Q: What does GGA-PBEsol give for Cr7Nb6 (No. 166)?
A: The magnetic moment is 0.0 μB per atom.

Q: What does HSE give for Cd2Si2SbP3 (C2)?
A: The computed band gap is 1.5 eV.

Q: What does r²SCAN give for ordered Hf1.5Zr0.5C (No. 166)?
A: The bulk modulus is 137 GPa.

Q: What does the study of doping limits (r²SCAN, against HSE06's band edges) give for MgAg2GeTe4 (No. 82)?
A: The p-type doping limit above the valence-band top is 0.09 eV and the n-type doping limit below the conduction-band bottom is 0.437 eV.

Q: What does r²SCAN+rVV10 give for MnLiI3 (No. 12)?
A: The elongation of the equilibrium shape is 1.99, the flatness of the equilibrium shape is 1.36, the share of the equilibrium shape on its main form of face is 40 %, the mean surface energy of the equilibrium shape is 0.16 J/m², the formation energy of a 5 nm particle is -0.931 eV per atom and the sphericity of the equilibrium shape is 0.82.

Task: estimate the r²SCAN result for La2O (No. 123).
Answer: density 7.05 g/cm³, energy above competing phases 40 meV/atom, cohesive energy 5.57 eV/atom and states at Fermi level 0.99 per eV per atom

Task: estimate the RPBE result for the (010) surface of YRhCd2 (Cmcm).
Answer: adsorption energy of whole N2 in RPBE -0.24 eV

Task: estimate the the study of doping limits (r²SCAN+rVV10, against HSE06's band edges) result for SnHgRb2Te4 (No. 121).
Answer: n-type doping limit below the conduction-band bottom -0.44 eV

Task: estimate the r²SCAN result for IrSb6O12 (No. 148).
Answer: largest atomic moment 1.02 μB, magnetisation 0.00 T and lead of parallel spins over the best other order -61 meV per magnetic atom

Task: estimate the HSE result for ZnBeGe2N4 (I-4).
Answer: volume 10 Å³ per atom

Task: estimate the r²SCAN result for TaTiRbO5 (No. 62).
Answer: bulk modulus 79 GPa

Task: estimate the r²SCAN result for Nb2VAlB8 (P6/mmm).
Answer: magnetic moment 0.0 μB per atom